Ca₂Rh₃IrAs₄ (P4̄m2)
functional: DFT (r2SCAN)
remark: metallic, and in good metals electrons carry most of the heat
B/G: 3.34
longitudinal wave speed c_L: 4.78 km/s
v_t: 2.21 km/s
mean sound speed: 2.49 km/s
Debye temperature θ_D: 284 K
minimum phonon thermal conductivity: 0.75 W m-1 K-1

La2GeB2O8 (Pbcn)
functional: DFT (r2SCAN)
B/G: 2.03
longitudinal wave speed c_L: 6.38 km/s
v_t: 3.48 km/s
mean sound speed: 3.88 km/s
Debye temperature θ_D: 508 K
minimum phonon thermal conductivity: 1.4 W m-1 K-1

Ca₃AuIn₃Si₂ (P6̄2m)
functional: DFT (r2SCAN)
remark: metallic, and in good metals electrons carry most of the heat
B/G: 1.40
longitudinal wave speed c_L: 4.57 km/s
v_t: 2.76 km/s
mean sound speed: 3.06 km/s
Debye temperature θ_D: 320 K
minimum phonon thermal conductivity: 0.69 W m-1 K-1

ZrCuSi (Pnma)
functional: DFT (r2SCAN)
remark: metallic, and in good metals electrons carry most of the heat
B/G: 1.70
longitudinal wave speed c_L: 6.51 km/s
v_t: 3.74 km/s
mean sound speed: 4.16 km/s
Debye temperature θ_D: 497 K
minimum phonon thermal conductivity: 1.3 W m-1 K-1